Computed values

- Ca$_{24}$PdSn$_3$O$_{32}$ [Pm-3m]: r2SCAN meta-GGA electronic permittivity by r2SCAN 3.46
- LaBi$_3$O$_9$ [P-31m], (0001) surface: r²SCAN+rVV10 semilocal ionisation energy 9.17 eV, semilocal electron affinity 8.29 eV
- ScTe [P-3m1]: r²SCAN+rVV10 net moment 0.00 μB per atom
- Mg$_3$NF$_3$ [Pm-3m]: G0W0 from r²SCAN, before the exciton calculated band gap by G0W0, before the exciton 7.12 eV
- Na$_9$Al$_3$Sb$_2$As$_4$ [Ibam]: r²SCAN+rVV10 density 3.06 g/cm³, energy above competing phases 9 meV/atom, cohesive energy 2.77 eV/atom
- Si$_4$O$_5$(BO$_3$)$_2$ [P1]: r²SCAN+rVV10 bulk modulus 26 GPa
- CaNi$_5$Pt$_{42}$ [P-6m2], (0001) surface: r2SCAN meta-GGA (remark: on the CaPt3 side of (0001), O next to Ca, H to Pt) barrier to splitting adsorbed H2O in r2SCAN 0.58 eV, transition-state energy for splitting H2O in r2SCAN -0.28 eV
- GaAsSe$_3$ [P3m1]: r²SCAN+rVV10 net moment 0.00 μB per atom
- Li$_2$Ge$_2$O$_5$ [Ccc2]: r²SCAN+rVV10 energy of formation -2.03 eV per atom
- AgNpO$_4$ [P2$_1$/c]: r2SCAN meta-GGA bulk modulus 70 GPa
- AgAl2O4 [P21/m]: HSE06 hybrid DFT calculated least direct gap 1.28 eV
- Ti$_3$W$_4$C$_7$ [P6$_3$/mmc], single copper impurity atom: r2SCAN meta-GGA heat of solution of Cu 4.20 eV, heat of solution of Cu at saturation 4.20 eV, change of volume by one atom of Cu -0.2 Å³, excess of the heat at saturation over that from the element 0.00 eV